ZrBi (P4/nmm) / SG4 / elastic modulus C$_{13}$: 54.08 GPa / elastic modulus C$_{33}$: 132.9 GPa / elastic modulus C$_{44}$: 42.06 GPa / Hill-averaged Poisson ratio: 0.268 / polycrystalline longitudinal elastic wave velocity v$_{l}$: 3.813 km/s / polycrystalline transverse sound velocity: 2.146 km/s